Relaxed structures from a DFT study of the ligand transfer F* + SiCl4 → Cl* + SiFCl3, which hands Cl to a top Ga atom (originally bonded to 5 F; already with 1 Cl in place of as many F) on GaF3(01-12) at its fivefold site

They can include metastable forms and reference structures, such as a clean host or a free molecule. Learned potentials proposed many of the starting structures, and made any amorphous part.

A slab (Cl5F143Ga48Si), relaxed in r2SCAN+rVV10 with the first 56 atoms held:
197
Lattice="14.2072 0 0 0.9766 14.1736 0 0 0 27.5" pbc="T T F"
F 6.819 0.623 6
F 13.922 0.623 6
F 3.511 4.167 6.001
F 10.614 4.166 6
F 7.306 7.71 6
F 14.411 7.71 6
F 3.999 11.253 6
F 11.103 11.253 6
F 2.131 0.551 7.268
F 9.235 0.551 7.268
F 4.355 1.89 7.332
F 11.459 1.89 7.331
F 5.927 4.095 7.269
F 13.031 4.095 7.268
F 1.047 5.433 7.332
F 8.151 5.433 7.331
F 2.62 7.638 7.269
F 9.723 7.638 7.268
F 4.843 8.977 7.332
F 11.947 8.977 7.331
F 6.415 11.182 7.269
F 13.519 11.181 7.269
F 1.536 12.52 7.332
F 8.639 12.52 7.331
Ga 0.254 0.226 7.605
Ga 7.357 0.226 7.605
Ga 4.05 3.77 7.606
Ga 11.153 3.77 7.605
Ga 0.742 7.313 7.606
Ga 7.846 7.313 7.605
Ga 4.538 10.857 7.605
Ga 11.642 10.857 7.605
Ga 3.792 0.278 8.02
Ga 10.896 0.278 8.02
Ga 0.484 3.821 8.02
Ga 7.588 3.821 8.02
Ga 4.28 7.365 8.02
Ga 11.384 7.365 8.02
Ga 0.973 10.908 8.02
Ga 8.076 10.908 8.02
F 7.137 2.047 8.249
F 14.241 2.047 8.249
F 2.252 3.317 8.225
F 9.355 3.317 8.225
F 3.829 5.591 8.25
F 10.933 5.591 8.249
F 6.048 6.86 8.226
F 13.151 6.86 8.225
F 7.626 9.134 8.249
F 14.729 9.134 8.25
F 2.74 10.403 8.225
F 9.844 10.403 8.225
F 4.318 12.678 8.249
F 11.421 12.678 8.249
F 6.536 13.947 8.225
F 13.639 13.947 8.225
F 4.591 3.427 9.449
F 11.652 3.474 9.501
F 1.234 7.015 9.486
F 8.369 6.993 9.472
F 5.063 10.533 9.462
F 12.16 10.531 9.462
F 1.754 14.075 9.462
F 8.852 14.074 9.464
F 3.417 0.871 9.712
F 10.518 0.884 9.706
F 7.245 4.42 9.719
F 14.318 4.421 9.707
F 3.916 7.991 9.696
F 11.016 7.951 9.718
F 7.693 11.506 9.71
F 14.804 11.505 9.71
F 12.871 0.89 10.849
F 2.476 4.411 10.828
F 4.842 5.772 10.834
F 6.267 7.97 10.846
F 10.038 11.514 10.844
F 5.764 0.872 10.861
F 1.033 2.236 10.861
F 8.124 2.238 10.88
F 9.587 4.441 10.936
F 11.915 5.783 10.929
F 13.361 7.981 10.907
F 1.504 9.326 10.919
F 8.598 9.326 10.888
F 2.948 11.511 10.858
F 5.288 12.861 10.886
F 12.396 12.873 10.86
Ga 0.465 0.472 11.212
Ga 7.572 0.464 11.215
Ga 4.279 4.003 11.187
Ga 8.062 7.547 11.231
Ga 4.747 11.084 11.213
Ga 11.845 11.1 11.209
Ga 11.39 4.007 11.296
Ga 0.957 7.548 11.278
Ga 4.519 7.542 11.445
Ga 4.02 0.464 11.48
Ga 11.128 0.471 11.469
Ga 0.734 4.01 11.465
Ga 7.837 4.012 11.496
Ga 11.615 7.564 11.493
Ga 1.195 11.107 11.477
Ga 8.303 11.101 11.476
F 2.73 7.058 11.739
F 9.318 0.039 11.814
F 2.21 0.053 11.832
F 3.746 2.295 11.834
F 6.023 3.586 11.817
F 13.149 3.559 11.83
F 0.423 5.819 11.843
F 4.247 9.371 11.834
F 11.302 9.396 11.829
F 6.495 10.68 11.829
F 13.59 10.692 11.825
F 0.902 12.943 11.825
F 8.014 12.927 11.842
F 10.836 2.286 11.859
F 7.526 5.841 11.852
F 9.803 7.15 11.852
F 3.915 4.644 12.948
F 0.095 1.131 12.981
F 7.187 1.095 12.984
F 7.673 8.192 13.012
F 4.37 11.687 13.004
F 11.444 11.751 12.965
F 11.108 4.594 13.103
F 0.644 8.116 13.059
F 4.539 0.083 13.237
F 11.685 0.114 13.221
F 1.305 3.674 13.216
F 8.377 3.662 13.248
F 5.12 7.205 13.187
F 1.743 10.832 13.228
F 8.82 10.754 13.242
F 12.135 7.239 13.254
F 3.02 8.253 13.994
F 9.568 1.016 14.364
F 4.893 2.376 14.397
F 6.301 4.495 14.424
F 1.671 6.006 14.444
F 12.429 9.555 14.392
F 6.71 11.602 14.445
F 13.82 11.718 14.397
F 2.475 1.031 14.465
F 11.952 2.424 14.496
F 13.45 4.6 14.469
F 8.529 6 14.522
F 2.006 13.127 14.469
F 9.125 13.055 14.477
Ga 4.507 4.16 14.606
F 10.018 8.073 14.571
Ga 12.027 11.329 14.647
Ga 7.78 0.683 14.666
Ga 0.656 0.751 14.677
Ga 8.187 7.789 14.72
Ga 4.905 11.35 14.709
Ga 1.344 7.821 14.804
F 5.237 9.517 14.798
Ga 11.663 4.239 14.863
Ga 4.582 7.715 14.98
Ga 4.28 0.668 15.087
Ga 11.354 0.667 15.056
Ga 8.084 4.192 15.111
Ga 1.043 4.273 15.051
Ga 11.928 7.8 15.086
Ga 8.535 11.301 15.09
Ga 1.391 11.383 15.069
F 2.881 3.74 15.334
F 4.385 5.844 15.337
F 0.95 9.557 15.344
F 6.133 0.222 15.36
F 13.222 0.302 15.397
F 0.544 2.424 15.437
F 9.92 3.826 15.379
F 6.458 7.424 15.425
F 13.81 7.372 15.359
F 10.386 10.867 15.362
F 3.249 10.958 15.406
F 11.87 12.991 15.412
F 7.642 2.336 15.462
F 11.453 5.983 15.47
F 8.052 9.46 15.47
F 4.798 13.013 15.482
F 10.86 1.126 16.664
F 3.958 1.282 16.685
F 7.678 4.746 16.716
F 0.807 4.85 16.686
Cl 3.065 7.896 16.685
F 11.638 8.484 16.666
F 1.022 11.941 16.681
F 8.145 11.864 16.691
Cl 12.258 3.54 17.28
Cl 13.14 6.603 18.441
Si 12.918 4.677 18.913
Cl 0.386 3.803 19.587
Cl 11.443 4.468 20.271

A slab (Cl5F143Ga48Si), relaxed in r2SCAN+rVV10 with the first 56 atoms held:
197
Lattice="14.2072 0 0 0.9766 14.1736 0 0 0 27.5" pbc="T T F"
F 6.819 0.623 6
F 13.922 0.623 6
F 3.511 4.167 6.001
F 10.614 4.166 6
F 7.306 7.71 6
F 14.411 7.71 6
F 3.999 11.253 6
F 11.103 11.253 6
F 2.131 0.551 7.268
F 9.235 0.551 7.268
F 4.355 1.89 7.332
F 11.459 1.89 7.331
F 5.927 4.095 7.269
F 13.031 4.095 7.268
F 1.047 5.433 7.332
F 8.151 5.433 7.331
F 2.62 7.638 7.269
F 9.723 7.638 7.268
F 4.843 8.977 7.332
F 11.947 8.977 7.331
F 6.415 11.182 7.269
F 13.519 11.181 7.269
F 1.536 12.52 7.332
F 8.639 12.52 7.331
Ga 0.254 0.226 7.605
Ga 7.357 0.226 7.605
Ga 4.05 3.77 7.606
Ga 11.153 3.77 7.605
Ga 0.742 7.313 7.606
Ga 7.846 7.313 7.605
Ga 4.538 10.857 7.605
Ga 11.642 10.857 7.605
Ga 3.792 0.278 8.02
Ga 10.896 0.278 8.02
Ga 0.484 3.821 8.02
Ga 7.588 3.821 8.02
Ga 4.28 7.365 8.02
Ga 11.384 7.365 8.02
Ga 0.973 10.908 8.02
Ga 8.076 10.908 8.02
F 7.137 2.047 8.249
F 14.241 2.047 8.249
F 2.252 3.317 8.225
F 9.355 3.317 8.225
F 3.829 5.591 8.25
F 10.933 5.591 8.249
F 6.048 6.86 8.226
F 13.151 6.86 8.225
F 7.626 9.134 8.249
F 14.729 9.134 8.25
F 2.74 10.403 8.225
F 9.844 10.403 8.225
F 4.318 12.678 8.249
F 11.421 12.678 8.249
F 6.536 13.947 8.225
F 13.639 13.947 8.225
F 4.584 3.429 9.452
F 11.674 3.448 9.466
F 1.235 7.012 9.485
F 8.371 6.992 9.47
F 5.068 10.532 9.458
F 12.141 10.554 9.493
F 1.753 14.078 9.463
F 8.853 14.076 9.466
F 3.416 0.873 9.711
F 10.516 0.875 9.71
F 7.224 4.419 9.713
F 14.315 4.418 9.709
F 3.919 7.988 9.697
F 11.018 7.959 9.715
F 7.712 11.509 9.712
F 14.808 11.502 9.711
F 12.868 0.893 10.847
F 2.469 4.41 10.836
F 4.839 5.771 10.839
F 6.27 7.968 10.849
F 5.763 0.876 10.861
F 1.018 2.241 10.868
F 8.118 2.239 10.875
F 9.571 4.432 10.866
F 11.918 5.787 10.879
F 13.364 7.978 10.908
F 1.518 9.322 10.916
F 8.606 9.326 10.887
F 2.953 11.512 10.854
F 10.055 11.523 10.907
F 5.291 12.863 10.878
F 12.394 12.87 10.912
Ga 0.461 0.471 11.213
Ga 7.57 0.464 11.218
Ga 4.273 4.002 11.192
Ga 11.377 4.012 11.219
Ga 8.066 7.549 11.229
Ga 4.751 11.085 11.208
Ga 0.962 7.55 11.275
Ga 11.858 11.092 11.277
Ga 4.521 7.543 11.448
Ga 4.019 0.463 11.479
Ga 11.126 0.477 11.476
Ga 0.725 4.013 11.473
Ga 7.831 4.011 11.485
Ga 11.619 7.558 11.488
Ga 1.205 11.104 11.478
Ga 8.308 11.101 11.482
F 2.731 7.057 11.742
F 2.21 0.054 11.829
F 9.315 0.056 11.832
F 3.741 2.294 11.834
F 10.832 2.307 11.835
F 6.019 3.587 11.821
F 13.121 3.588 11.829
F 0.419 5.824 11.845
F 7.532 5.839 11.846
F 9.808 7.136 11.842
F 4.248 9.372 11.833
F 6.498 10.678 11.822
F 13.615 10.667 11.834
F 0.903 12.941 11.824
F 8.008 12.931 11.844
F 11.308 9.374 11.854
F 0.1 1.13 12.98
F 7.187 1.107 12.984
F 3.908 4.638 12.955
F 11.013 4.656 12.993
F 7.686 8.184 13.011
F 4.376 11.696 12.991
F 0.64 8.116 13.057
F 11.532 11.673 13.067
F 4.538 0.085 13.235
F 11.688 0.171 13.224
F 1.283 3.687 13.23
F 8.381 3.667 13.24
F 5.123 7.204 13.188
F 8.815 10.748 13.242
F 1.744 10.827 13.232
F 12.13 7.202 13.255
F 3.016 8.237 14.004
F 9.568 1.063 14.406
F 4.874 2.377 14.401
F 6.293 4.485 14.44
F 13.412 4.592 14.443
F 6.72 11.62 14.42
F 2.476 1.036 14.47
F 11.975 2.465 14.478
F 1.663 6.004 14.484
F 8.537 5.989 14.506
F 12.431 9.511 14.478
F 13.844 11.719 14.489
F 2.024 13.121 14.45
F 9.122 13.067 14.471
Ga 4.491 4.159 14.618
F 10.029 8.042 14.584
Ga 0.661 0.741 14.676
Ga 7.779 0.69 14.664
Ga 11.607 4.26 14.675
Ga 8.193 7.781 14.722
F 5.276 9.51 14.745
Ga 4.926 11.343 14.69
Ga 1.338 7.823 14.796
Ga 12.063 11.296 14.823
Ga 4.598 7.72 14.986
Ga 4.277 0.662 15.089
Ga 11.365 0.703 15.066
Ga 8.083 4.19 15.109
Ga 1.012 4.267 15.078
Ga 11.931 7.753 15.098
Ga 8.528 11.307 15.081
Ga 1.43 11.38 15.082
F 4.377 5.846 15.335
F 11.799 13.066 15.346
F 6.133 0.227 15.358
F 13.226 0.278 15.378
F 0.522 2.413 15.431
F 2.858 3.752 15.354
F 9.947 3.821 15.368
F 6.473 7.407 15.427
F 13.81 7.353 15.357
F 0.968 9.552 15.359
F 10.346 10.843 15.36
F 3.283 10.916 15.375
F 7.632 2.346 15.463
F 11.473 5.908 15.477
F 8.049 9.455 15.462
F 4.799 13.003 15.472
F 3.963 1.275 16.688
F 10.999 1.253 16.679
F 0.673 4.822 16.693
F 7.714 4.757 16.716
Cl 3.145 7.939 16.707
F 11.592 8.307 16.723
F 8.127 11.868 16.682
F 1.213 11.953 16.718
Cl 12.532 11.292 17.411
Cl 14.239 8.509 18.352
Si 12.948 9.931 18.935
Cl 11.223 9.182 19.628
Cl 13.81 11.084 20.346

A slab (Cl5F143Ga48Si), relaxed in r2SCAN+rVV10 with the first 56 atoms held:
197
Lattice="14.2072 0 0 0.9766 14.1736 0 0 0 27.5" pbc="T T F"
F 6.819 0.623 6
F 13.922 0.623 6
F 3.511 4.167 6.001
F 10.614 4.166 6
F 7.306 7.71 6
F 14.411 7.71 6
F 3.999 11.253 6
F 11.103 11.253 6
F 2.131 0.551 7.268
F 9.235 0.551 7.268
F 4.355 1.89 7.332
F 11.459 1.89 7.331
F 5.927 4.095 7.269
F 13.031 4.095 7.268
F 1.047 5.433 7.332
F 8.151 5.433 7.331
F 2.62 7.638 7.269
F 9.723 7.638 7.268
F 4.843 8.977 7.332
F 11.947 8.977 7.331
F 6.415 11.182 7.269
F 13.519 11.181 7.269
F 1.536 12.52 7.332
F 8.639 12.52 7.331
Ga 0.254 0.226 7.605
Ga 7.357 0.226 7.605
Ga 4.05 3.77 7.606
Ga 11.153 3.77 7.605
Ga 0.742 7.313 7.606
Ga 7.846 7.313 7.605
Ga 4.538 10.857 7.605
Ga 11.642 10.857 7.605
Ga 3.792 0.278 8.02
Ga 10.896 0.278 8.02
Ga 0.484 3.821 8.02
Ga 7.588 3.821 8.02
Ga 4.28 7.365 8.02
Ga 11.384 7.365 8.02
Ga 0.973 10.908 8.02
Ga 8.076 10.908 8.02
F 7.137 2.047 8.249
F 14.241 2.047 8.249
F 2.252 3.317 8.225
F 9.355 3.317 8.225
F 3.829 5.591 8.25
F 10.933 5.591 8.249
F 6.048 6.86 8.226
F 13.151 6.86 8.225
F 7.626 9.134 8.249
F 14.729 9.134 8.25
F 2.74 10.403 8.225
F 9.844 10.403 8.225
F 4.318 12.678 8.249
F 11.421 12.678 8.249
F 6.536 13.947 8.225
F 13.639 13.947 8.225
F 4.585 3.429 9.452
F 11.672 3.451 9.469
F 1.23 7.017 9.49
F 8.371 6.995 9.473
F 5.064 10.534 9.462
F 12.157 10.538 9.469
F 1.752 14.076 9.463
F 8.853 14.075 9.467
F 3.419 0.869 9.713
F 10.52 0.878 9.711
F 7.228 4.419 9.714
F 14.314 4.421 9.706
F 3.923 7.988 9.698
F 11.024 7.957 9.719
F 7.7 11.504 9.712
F 14.805 11.502 9.712
F 2.471 4.409 10.832
F 4.844 5.769 10.84
F 5.766 0.873 10.867
F 12.868 0.891 10.855
F 1.019 2.238 10.86
F 8.121 2.237 10.877
F 9.573 4.431 10.87
F 11.918 5.791 10.893
F 6.273 7.969 10.854
F 13.364 7.983 10.922
F 1.507 9.324 10.922
F 8.605 9.325 10.892
F 2.951 11.51 10.86
F 10.044 11.517 10.859
F 5.291 12.86 10.887
F 12.395 12.876 10.881
Ga 0.464 0.47 11.213
Ga 7.573 0.463 11.219
Ga 4.275 4.002 11.193
Ga 11.378 4.013 11.225
Ga 8.067 7.548 11.234
Ga 4.749 11.083 11.215
Ga 11.849 11.099 11.223
Ga 0.962 7.548 11.287
Ga 4.021 0.462 11.483
Ga 11.129 0.477 11.482
Ga 0.726 4.011 11.465
Ga 7.832 4.01 11.487
Ga 4.523 7.54 11.45
Ga 11.621 7.564 11.501
Ga 1.199 11.104 11.48
Ga 8.306 11.1 11.482
F 2.734 7.051 11.738
F 2.211 0.052 11.83
F 9.32 0.052 11.83
F 3.741 2.293 11.833
F 10.836 2.304 11.844
F 6.021 3.584 11.818
F 13.124 3.58 11.821
F 0.419 5.819 11.845
F 7.535 5.838 11.849
F 9.811 7.144 11.849
F 4.249 9.37 11.835
F 11.308 9.394 11.845
F 6.499 10.678 11.83
F 13.594 10.688 11.83
F 0.901 12.941 11.824
F 8.016 12.928 11.845
F 0.099 1.125 12.978
F 7.202 1.1 12.99
F 3.911 4.639 12.955
F 11.015 4.652 12.999
F 7.694 8.186 13.019
F 4.374 11.687 13.005
F 11.456 11.743 12.987
F 0.653 8.107 13.069
F 4.543 0.082 13.238
F 11.67 0.144 13.24
F 1.295 3.672 13.214
F 8.385 3.664 13.24
F 5.129 7.205 13.19
F 1.743 10.827 13.23
F 8.827 10.755 13.247
F 12.121 7.231 13.272
F 3.023 8.238 13.991
F 9.579 1.018 14.438
F 4.878 2.379 14.389
F 6.294 4.484 14.429
F 13.412 4.58 14.404
F 6.713 11.607 14.44
F 13.818 11.713 14.407
F 2.481 1.031 14.464
F 11.964 2.457 14.492
F 1.665 5.994 14.47
F 8.533 5.99 14.507
F 12.411 9.549 14.475
F 2.022 13.116 14.458
F 9.128 13.057 14.471
Ga 4.493 4.159 14.621
F 10.03 8.041 14.621
Ga 0.667 0.738 14.674
Ga 7.78 0.682 14.674
Ga 11.612 4.258 14.685
Ga 8.195 7.781 14.734
Ga 12.029 11.339 14.679
Ga 4.91 11.35 14.712
Ga 1.354 7.815 14.823
F 5.249 9.517 14.784
Ga 1.011 4.261 15.049
Ga 4.589 7.718 14.985
Ga 4.281 0.67 15.091
Ga 11.377 0.686 15.098
Ga 8.082 4.19 15.109
Ga 11.942 7.765 15.132
Ga 8.533 11.304 15.094
Ga 1.398 11.377 15.073
F 2.857 3.755 15.35
F 4.387 5.845 15.344
F 0.952 9.554 15.348
F 6.134 0.222 15.362
F 13.233 0.277 15.378
F 0.527 2.409 15.421
F 9.945 3.829 15.371
F 6.468 7.42 15.429
F 13.817 7.358 15.357
F 3.257 10.949 15.404
F 10.385 10.884 15.387
F 11.879 13.012 15.444
F 7.639 2.342 15.457
F 11.492 5.908 15.486
F 8.059 9.462 15.465
F 4.799 13.015 15.484
F 3.968 1.305 16.681
F 11.002 1.254 16.699
F 0.623 4.803 16.657
F 7.693 4.755 16.71
Cl 3.085 7.913 16.685
F 11.646 8.348 16.743
F 8.138 11.878 16.688
F 1.037 11.952 16.678
Cl 14.325 7.227 18.643
Cl 2.642 5.093 19.099
Cl 13.714 4.1 19.573
Si 0.796 5.649 19.72
Cl 0.922 6.217 21.659
